Computed values

HSE06 hybrid DFT gives Ba2CoAgN (#123) an elastic tensor component C33 of 231.4 GPa, an elastic tensor component C44 of 19.79 GPa, a ν_VRH of 0.284, a polycrystalline longitudinal elastic wave velocity v_l of 3.928 km s⁻¹, a polycrystalline shear wave velocity of 2.159 km s⁻¹ and a θ_D from the mean sound velocity of 249.5 K.

r2SCAN meta-GGA predicts that Mg3Al2O6 (#160) has an elastic tensor component C33 of 296.6 GPa, an elastic tensor component C44 of 57.78 GPa, a ν_VRH of 0.341, a polycrystalline longitudinal elastic wave velocity v_l of 8.762 km s⁻¹, a polycrystalline shear wave velocity of 4.305 km s⁻¹ and a θ_D from the mean sound velocity of 658.8 K.